Calculated properties

We ran PBEsol on Si: silicon with 1 As added and 3 Si removed, in charge state −2, structure 5efd0b and found that its total energy change from the initial state is 0.28 eV.